Calculated properties

Task: estimate the ωB97X-D3(BJ) result for the product complex of the gas-phase ligand exchange Ir(cod)Cp + Al(CH3)3 → Ir(CH3)(cod) + Al(CH3)2Cp (singlet; cod: 1,5-cyclooctadiene).
Answer: Ir–C distance (bond broken in the reaction) 2.29 angstrom, Ir-C Mayer bond order (bond broken by the reaction) 0.85, Al–C distance (bond broken in the reaction) 2.89 angstrom, Al-C Mayer bond order (bond broken by the reaction) 0.09, iridium–carbon distance for the bond that the reaction forms 2.08 angstrom and MBO(Ir–C) for the bond formed during the reaction 1.02

Task: estimate the ωB97X-D3(BJ) result for the transition state of the gas-phase ligand exchange Ir(CH2CHCHCH2)Cp + AlCl3 → Ir(CH2CHCHCH2)Cl + AlCpCl2 (2-step reaction in the singlet state, step 1).
Answer: Ir–C distance (bond broken in the reaction) 2.16 angstrom, Ir-C Mayer bond order (bond broken by the reaction) 1.40, Al–Cl distance (bond broken in the reaction) 2.15 angstrom, Al-Cl Mayer bond order (bond broken by the reaction) 1.00, iridium–chlorine distance for the bond that the reaction forms 2.91 angstrom and MBO(Ir–Cl) for the bond formed during the reaction 0.16